crystal; method; valence offset (film less substrate) [eV]; conduction offset (film less substrate) [eV]
C2/c Bi2Se3O10(100)/Fm-3m YN(100) stack; r²SCAN+rVV10 with HSE06 band edges; -2.62; 1.01
I41/amd HfSiO4(100) on I41/a NbO2(100); r²SCAN+rVV10 with HSE06 band edges; -3.63; 2.14
F-43m CdS(110)/Amm2 BaTiO3(010) stack; r²SCAN+rVV10 with HSE06 band edges; 1.35; -0.0582
Fm-3m Na2O(111)/Pnma Ca3AsN(110) stack; r²SCAN+rVV10 with HSE06 band edges; -2.08; -0.122
Cmc21 Ca3Ti2O7(100)/Fm-3m Rb2Se(110) stack, lattice match 2; r²SCAN+rVV10 with HSE06 band edges; -1.02; 0.377
Fd-3m CoAl2O4(110) on F-43m AlAs(110); r²SCAN+rVV10 with HSE06 band edges; -1.97; 1.14
C2/c Ta2O5(100)/Cmce BaSiN2(010) stack; r²SCAN+rVV10 with HSE06 band edges; -4.14; -3.59
Ibam Na3AgO2(001)/Pm-3m SrTiO3(100) stack; r²SCAN+rVV10 with HSE06 band edges; 0.242; -0.799
Fm-3m PbTe(111)/F-43m GaAs(111)A stack, lattice match 3; r²SCAN+rVV10 with HSE06 band edges; -0.109; -1.03
F-43m BeTe(100)/I4/mmm BaO2(001) stack; r²SCAN+rVV10 with HSE06 band edges; 2.12; 0.648
R-3c Al2O3(0001)/Pbcn CaB2O4(001) stack; r²SCAN+rVV10 with HSE06 band edges; -0.135; 0.841
P21/c Ba3P14(011) on Pnma Ca2GeO4(100); r²SCAN+rVV10 with HSE06 band edges; 1.06; -1.96
P21/c GeS2(001) on Fm-3m Li2O(111); r²SCAN+rVV10 with HSE06 band edges; -1.76; -4.97
P-3m1 AgScSe2(10-10)/I4/mcm TlInSe2(110) stack; r²SCAN+rVV10 with HSE06 band edges; -0.191; 0.212
Fm-3m SrF2(111)/Fm-3m SrO(100) stack; r²SCAN+rVV10 with HSE06 band edges; -3.92; 0.374
Fm-3m Li2O(111)/F-43m BP(111)B stack; r²SCAN+rVV10 with HSE06 band edges; -2.60; 2.11